Task: estimate the r²SCAN+rVV10 result for Ba3CaSe4 (Cmmm) (at 300 K).
Answer: phonon frequency below which 50% of the heat is carried for a grain size of 100 nm 53 cm^-1 and phonon frequency below which 90% of the heat is carried for a grain size of 100 nm 99 cm^-1

Task: estimate the DFT-r2SCAN result for Ca2(CO3)F2 (Pbcn).
Answer: static k value 14.0